Calculated properties

At the r²SCAN level, HfMoN2 (P-6m2) shows a density of states within about 0.2 eV of the Fermi energy of 0.548 states/eV per atom.